Calculated properties

L12 scandium trialuminide(111) surface, film thickness 7.1 Å by LDA (remark: doubtful: it includes the strain energy of another functional's geometry) => surface energy 1.48 J/m²
Se4TaW in P-6m2, #187, neutral missing selenium atom (VSe) (next to 3 W), supercell of 24 atoms by PBE (remark: doubtful) => density of states within about 0.4 eV of the Fermi level 0.434 states/eV per atom
Sn4Se5S3 in P1 by LDA => volume 27.5 Å³ per atom
B6As (boron subarsenide) in R-3m, #166, silicon replacing boron (SiB) (next to 6 B), site fraction 1/24 by MACE-MPA-0 (machine-learned potential) => substitution energy 1.34 eV